* CuRuTi2 [Fm-3m]: optB88-vdW energy of formation -0.40 eV/atom
* CuMgP [P63mc]: SCAN0 theoretical band gap 1.83 eV
* MgLaCoAl2 [P4/mmm]: PBEsol density of states within about 0.2 eV of the Fermi level 0.319 states/eV per atom, shear modulus (Hill average) 56.71 GPa, Young's modulus (Hill average) 137.4 GPa, elastic constant C11 209.5 GPa, elastic constant C12 21.50 GPa, elastic constant C13 16.26 GPa
* GaIn2La3 [P-3m1], uniaxial strain ∥ [11-20]: +1.5%: r²SCAN+D3(BJ) theoretical band gap 0.00 eV